With optB88-vdW on rev-vdW-DF2 geometries, we obtain for an ordered monolayer of the silanetriol C6H8O3Si (O-H* + R-Si(OH)3 → O-Si(OH)2R* + H2O, R = phenyl) on hydroxylated monoclinic-phase ZrO2 (-111), bridging OH density 4.5 per nm² (surface density 2.25 molecules per nm², 1 in each cell) (remark: this kind of calculation missed its lab check; such changes were mostly too negative; the silanes aren't cross-linked; protons moved, so the layer isn't quite the equation's product; includes a rearrangement of the surface) a ΔWF upon coating (vacuum-level offset, band bending not included) of -0.62 eV. With optB88-vdW on rev-vdW-DF2 geometries, we obtain for an ordered monolayer of the carboxylic acid C9H18O2 (R-COOH → RCOO* + H*, R = octyl, H* on a surface anion) on bare rutile SnO2(110) (3.11 molecules per nm², 2 per cell) (remark: this kind of calculation missed its lab check; sensitive to the slab's thickness; such changes were mostly too negative) a ΔWF upon coating (vacuum-level offset, band bending not included) of -1.77 eV. Calculations on an ordered monolayer of the amine C10H6F17N (R-NH2 → RNH2*, R = 1H,1H,2H,2H-perfluorodecyl) on bare tetragonal SrTiO3(001), SrO-ended (surface density 1.65 molecules per nm², 1 in each cell) with rev-vdW-DF2 (remark: this kind of calculation missed its lab check; such changes were mostly too negative) yield a ΔWF upon coating (vacuum-level offset, band bending not included) of 0.10 eV.